Computed values

1. Si(100)-(2×1), with one OH and one H on each dimer, and every OH on the same side of the row: HSE06//r2SCAN+rVV10 (remark: a thin slab's edges, which may be those of its other face) valence band edge position vs. vacuum -5.15 eV, E$_{CBM}$ − E$_{vac}$ -3.41 eV
2. AlN(10-10), with one NH2 on each top Al and one H on each top N: r2SCAN+rVV10 (remark: a thin slab's edges, which may be those of its other face) valence band edge position vs. vacuum -5.27 eV